Simulation summary

Compound	Case	Method	Lowest Wiberg bond order from As to the ligand's alcohol O	Highest Wiberg bond order from As to the ligand's alcohol O	As–O(carboxyl) Wiberg bond index	WBI_min(As–OH)	max. WBI(As–OH)
[As(C4H2O6)(OH)3]2− in water	octahedral, singlet, ligand bound by 2 alcohol O and 1 carboxyl O; ligand, in any protonation state: L-tartrate	ωB97M-V/SMD//B3LYP-D4 with no outer waters	0.57	0.59	0.34	0.67	0.69